Calculated properties

| compound | system | functional | remark | result |
|---|---|---|---|---|
| bare TiN(100) | tris(cyclopentadienyl)lanthanum adsorbed on a full inhibitor layer of aniline (bound by aniline → C6H6N* + ½ H2; 4.5 per nm²), less one molecule per cell,, 1.78 nm² cell | transition-state theory on optB88-vdW//r²SCAN+rVV10 | not checked against measurements; with estimated vibrations | Arrhenius activation energy of molecular desorption (250 °C) 1.10 eV; log10 of the rate constant of molecular desorption in s⁻¹ (150 °C) 4.4; log10 of the rate constant of molecular desorption in s⁻¹ (250 °C) 7.0; log10 of the rate constant of molecular desorption in s⁻¹ (350 °C) 8.6 |
| amorphous Si3N4 with 4.3 NH2 and 4.3 NH per nm² | reaction [C6H12BO2]* + Ru(tmm)(CO)3 → [C6H12BO2]Ru(tmm)(CO)2* + CO (Ru(tmm)(CO)3 = tricarbonyl(trimethylenemethane)ruthenium) at a full inhibitor layer of pinacolborane (bound by HBpin + H* → BC6H12O2* + H2; 1.7 per nm²), less one molecule per cell,, 1.16 nm² cell | r²SCAN+rVV10 | one patch of a glass that a learned potential made; the slab has a lower form | reacting Ru-O distance at the transition state 2.78 Å; reacting Ru-C distance at the transition state 2.82 Å |
| H/Si(100)-(2×1) at one H per dimer atom | reaction MoOCl4 → MoOCl3* + Cl* (opening one of the surface's Si-Si bonds), surface cell area 1.18 nm², p = 10 Pa | transition-state theory on optB88-vdW//r²SCAN+rVV10 | r2SCAN+rVV10 missed its lab check on sticking probabilities; a higher saddle may lie on the way; a spin crossing wasn't calculated; an electron probably moves on adsorption; an unconfirmed saddle; from a constrained structure, not a true saddle; its electronic state is in doubt; the path was followed in a higher electronic state | log10 of the rate constant of the reaction from the adsorbed state in s⁻¹ (250 °C) 2.3 |
| bare Cu(110) surface | reaction [C4H9S]* + MoO2Cl2 → Cl* + [C4H9S]MoO2Cl at a full inhibitor layer of butanethiol (bound by BuSH → C4H9S* + ½ H2; 5.6 per nm²), surface cell area 1.08 nm², p = 10 Pa | transition-state theory on optB88-vdW//r²SCAN+rVV10 | not checked against measurements; a lower path may exist; from a constrained structure, not a true saddle; the top may be a constrained point on the way into the layer; with estimated vibrations | log10 of the net rate per site in s⁻¹, ignoring competing reactions (250 °C) -22.1; log10 of the net rate per site in s⁻¹, ignoring competing reactions (400 °C) -17.1; log10 of the net rate per site in s⁻¹, ignoring competing reactions (550 °C) -13.9 |
| bare W(110) surface | tetrakis(dimethylamido)zirconium adsorbed on a full inhibitor layer of butanethiol (bound by BuSH → C4H9S* + ½ H2; 6.1 per nm²), lateral cell area: 1.48 nm² | rev-vdW-DF2//r²SCAN+rVV10 | not checked against measurements | molecular adsorption energy (negative if bound) -0.43 eV |
| a-HfO2 with a surface OH coverage of 6.7 per nm² | reaction [C6H5N]H* + LaCp3 → [C6H5N]La(C5H5)2* + CpH (LaCp3 = tris(cyclopentadienyl)lanthanum) at a full inhibitor layer of aniline (bound by aniline + OH* → C6H6N* + H2O; 4.2 per nm²), less one molecule per cell,, surface cell area 1.19 nm², p = 10 Pa | transition-state theory on optB88-vdW//r²SCAN+rVV10 | not checked against measurements; one patch of a glass that a learned potential made; with estimated vibrations | Arrhenius activation energy of the reaction from the adsorbed state (250 °C) 1.83 eV; log10 of the rate constant of the reaction from the adsorbed state in s⁻¹ (250 °C) -4.5; log10 of the reverse rate constant in s⁻¹ (250 °C) 9.6; log10 of the reaction probability per collision (250 °C) -11.8 |
| bare Ru(0001) | reaction C4H7O2* + H2O → nPrCOOH + OH* at a full inhibitor layer of butanoic acid (bound by nPrCOOH → C4H7O2* + ½ H2; 6.3 per nm²), 1.57 nm² cell | optB88-vdW//r²SCAN+rVV10 | r2SCAN+rVV10 missed its lab check on layers' densities and losses | reaction energy (from the separated reactants to the adsorbed products) 0.29 eV; reaction energy (from the separated reactants to the separated products) 1.53 eV; desorption energy of the gaseous product 1.24 eV |
| bare cubic TaN(100), distorted | H2 adsorbed on a full inhibitor layer of acetic acid (bound by AcOH → C2H3O2* + ½ H2; 5.2 per nm²), 1.54 nm² cell | rev-vdW-DF2//r²SCAN+rVV10 | r2SCAN+rVV10 missed its lab check on layers' densities and losses; the ideal slab's distortion is peculiar to this cell | molecular adsorption energy (negative if bound) -0.05 eV |